Computed values

Compound; Functional; Shortest C–Ru bond length between adsorbate and surface [Å]; Longest carbon-carbon bond length in the adsorbate [Å]
cyclo[C(C(CH3)2)CHCHC(CH3)CHCH] adsorbate on the (10-11) surface of ruthenium; rev-vdW-DF2; 2.16; 1.52